DFT results

## ordered BeSe0.75S0.25 (P-43m, #215), -2% isotropic strain within the (111) plane
PBE results
volume: 16.1 Å³/atom